Calculations on Mg2 Th1 (P6_3/mmc) with r²SCAN yield a width of the hyperbolic energy window of 0.00 eV, a CIELAB chroma of 1, a CIELAB lightness of 89, a red–green coordinate a* of -1, a b* of -1 and a smallest principal value of ħω_p of 2.62 eV.

Calculations on Ga1 Ru3 U2 (R-3m) with r²SCAN yield a calculated density of 13.71 g cm⁻³, an E_compound − E_competing phases of 36 meV atom⁻¹, an energy of cohesion of 5.83 eV/atom and a DOS(EF) of 1.22 per eV per atom.

With HSE06, we obtain for CsInCl4 (P42/nmc) a calculated Eg of 5.07 eV.

With r²SCAN, we obtain for Al1 Ca2 Ir1 (R3m) a ΔEf of -0.53 eV/atom.

With r²SCAN, we obtain for As1 Li2 (Pnma) a volume of 15.4 A^3/atom.

Calculations on Be1 H2 Ir1 La1 (P6_3/mmc) with r²SCAN yield a net spin moment of 0.00 Bohr magnetons per atom.

Calculations on B2 O6 Te1 (P2_1/c) with r²SCAN yield a volume of 10.9 A^3/atom.

Calculations on Li1 Nd3 S3 Se4 Si1 (P6_3) with r²SCAN+rVV10 yield a minimum optical phonon frequency at q = 0 of 34 cm⁻¹, a highest zone-centre phonon wavenumber with the longitudinal-optical (LO) correction of 448 cm⁻¹ and a mean polar phonon frequency of 121 cm⁻¹.